Simulation summary

* rhombohedral ZrSi3O8 (space group R3m, no. 160): HSE06@PBE calculated smallest direct gap 6.147 eV